DFT results

crystal	symmetry	functional	remark	mixing energy relative to GaAlP2 and GaAlN2 in the P-4m2 structure [meV atom⁻¹]
Ga2Al2P3N	Fmm2	revTPSS	doubtful: it includes the strain energy of another functional's geometry	96.16